Calculated properties

Formula & Space group & Case & Functional & Remark & Defect formation energy [eV] \\
\hline
PtPd2Al & Fmmm & neutral Al-on-Pd antisite (12-fold site), 32-atom cell, from the pure elements & HSE06 hybrid DFT & doubtful: it includes the strain energy of another functional's geometry & -1.48 \\